DFT results

| Crystal | Space group | Case | Method | Remark | Result |
|---|---|---|---|---|---|
| tetragonal Si1 Ta1 Zr1 | P4/nmm | (100) face, t$_{film}$ = 9.5 Å | PBEsol | - | specific surface energy 2.64 J/m² |
| rhombohedral Mn1 O8 Pt3 | R$\bar{3}$m | sheet, N = 2 layers | PBEsol+DMFT | not the ground state | largest screened d-shell local moment in the paramagnetic phase 3.011 μ_B; largest instantaneous d-shell magnetic moment 3.193 μ_B |